HLE17 run on B2NP (#26) (remark: doubtful) finished: m_e* = 0.38 m_e
SCAN run on aluminum niobate (AlNbO4) (#65), uniaxial strain ε = +3% along [100] finished: average volume per atom = 11 Å³/atom